Calculations on a nanosheet of magnesium aluminum hydride [P-3m1, trigonal] (1 monolayer) with PBE+D3(BJ) yield a calculated minimum direct band gap of 4.866 eV.
Calculations on Sc2S2Se [I-4m2] with HSE06+D3(BJ) yield a calculated minimum direct band gap of 1.389 eV.
Calculations on rubidium hexafluoroarsenate(11-20) [R-3, rhombohedral] (7.8 Å thin film) with RPBE yield a calculated minimum direct band gap of 5.270 eV.
With rev-vdW-DF2, we obtain for a nanosheet of CdPb3O4 [P4mm, tetragonal] (1 monolayer) a calculated minimum direct band gap of 1.708 eV.
Calculations on In3PAsSb(100) [Imm2, orthorhombic] (10.9 Å thin film) with PBEsol yield a calculated minimum direct band gap of 0.485 eV.
In experiments on bulk CdTe (F-43m), the band gap is 1.45 eV (bulk). Calculations on the (110) surface of zinc-blende CdTe [F-43m] (13.8 Å film) with HSE06@PBE yield a calculated minimum direct band gap of 1.940 eV.
With HSE06@PBE, we obtain for ordered Mg0.5Zn0.5Te [R3m, rhombohedral] a calculated minimum direct band gap of 2.195 eV.
With PBE+D3, we obtain for cotunnite-type CaH2 [Pnma] a calculated minimum direct band gap of 3.872 eV.